Within DFT-HSE06, boron replacing silicon at the interface between TaSi<sub>2</sub>(10-10) and Si(001) (incorporated dose: 1.12x10^14 at/cm2) (remark: a nearly equal site gives another shift; the contact is strongly strained; the reference site may not be converged; this method puts another site lower; an idealized interface; the same calculation in r2SCAN failed its lab check) is found to have a dopant segregation energy (interface minus Si bulk) of -0.82 eV, an interface segregation energy with respect to a bulk-like site in TaSi<sub>2</sub> of -0.74 eV and an energy to move the dopant from the silicon interior to the TaSi<sub>2</sub> interior of -0.08 eV. Ge- or Si-site N at the SiO<sub>2</sub>-on-Si<sub>0.75</sub>Ge<sub>0.25</sub>(001) interface (incorporated dose: 1.66x10^14 at/cm2) was studied in DFT-r2SCAN (remark: another sort of site lies lower; a lone dopant may differ; an idealized interface; this method failed its lab check), where its interface segregation energy with respect to a bulk-like site in Si<sub>0.75</sub>Ge<sub>0.25</sub> equals -1.34 eV and its dopant-induced potential step at the SiO<sub>2</sub>/Si<sub>0.75</sub>Ge<sub>0.25</sub> interface (positive when SiO<sub>2</sub> bands rise relative to Si<sub>0.75</sub>Ge<sub>0.25</sub>) equals -0.10 eV. Al_Si at the graded SiO<sub>2</sub>/Si(110) interface (incorporated dose: 0.8x10^14 at/cm2) was studied in DFT-r2SCAN (remark: a nearly equal site gives another shift; an idealized interface; this method failed its lab check), where its dopant segregation energy (interface minus Si bulk) equals -0.91 eV. fluorine on an interstitial interface site of a NiGe(001) film on Ge(001) (incorporated dose: 1.03x10^14 at/cm2) was studied in DFT-HSE06 (remark: another sort of site lies lower; the contact is strongly strained; an idealized interface; the same calculation in r2SCAN failed its lab check), where its dopant segregation energy (interface minus Ge bulk) equals -1.81 eV, its interface segregation energy with respect to a bulk-like site in NiGe equals -3.03 eV and its energy to move the dopant from the germanium interior to the NiGe interior equals 1.22 eV. In in place of Ge at the interface of GaAs on Ge(110) (1.46×10¹⁴ per cm²) was studied in DFT-HSE06, where its dopant segregation energy (interface minus Ge bulk) equals -0.18 eV. Within DFT-r2SCAN, sulfur replacing silicon at the interface between TiSi(101) and Si(001) (incorporated dose: 0.84x10^14 at/cm2) (remark: a nearly equal site gives another shift; an idealized interface; this method failed its lab check) is found to have a dopant segregation energy (interface minus Si bulk) of -2.13 eV, an interface segregation energy with respect to a bulk-like site in TiSi of -0.45 eV and a change in electron barrier height upon doping of -0.01 eV. Within DFT-r2SCAN, Sn substituting for Si at the CoSi<sub>2</sub>(001)/Si(001) interface with a half monolayer of Co (incorporated dose: 0.84x10^14 at/cm2) (remark: the contact is strongly strained; an idealized interface; this method failed its lab check) is found to have a dopant segregation energy (interface minus Si bulk) of -0.29 eV and an interface segregation energy with respect to a bulk-like site in CoSi<sub>2</sub> of -1.27 eV. Zn in place of Ga or In at the interface of In0.25Ga0.75As on GaAs(001) (0.78×10¹⁴ per cm²) was studied in DFT-r2SCAN, where its interface segregation energy with respect to a bulk-like site in GaAs equals -0.10 eV and its interface segregation energy with respect to a bulk-like site in In<sub>0.25</sub>Ga<sub>0.75</sub>As equals 0.04 eV.